crystal & symmetry & case & method & remark & result \\
\hline
MoTe₂ & - & isolated sheet & revPBE & - & electron work function 4.38 eV \\
cubic Ba₂ZrSnO₆ & #225 & - & PBE & - & lowest zone-center optical phonon frequency (negative if imaginary) 68.13 cm^-1; average electronic part of the relative permittivity 4.632; directionally averaged long-wavelength refractive index 2.152; optical birefringence (extraordinary minus ordinary) 0.000 \\
fluorite-type CoSi₂ & - & - & GFN1-xTB (tight binding) & without LO-TO splitting & top zone-centre optical mode 337 cm^-1 \\
monoclinic Zn₄Se₃Te & #8 & - & PBEsol & - & ΔH_f -0.58 eV atom⁻¹ \\
Nb4C3N & Pm-3m & - & PBEsol & - & volume per atom 10.9 Å³/atom \\
triclinic MgCdHg₃ZnTe₆ & #1 & - & r2SCAN & - & largest Mg–ligand distance in the first coordination shell 2.804 Å \\
anduoite (RuAs₂) & - & - & PBE & - & Hill shear modulus 106.3 GPa; E_Hill 258.1 GPa; isotropic Poisson ratio (VRH) 0.214; polycrystalline longitudinal elastic wave velocity v_l 6.007 km/s; aggregate shear-wave velocity V_S 3.625 km/s \\
bcc Mo & - & - & LDA & - & DOS within ~0.2 eV of E_F 0.623 states/eV per atom; Fermi velocity averaged over the Fermi surface 8.045 10⁵ m/s \\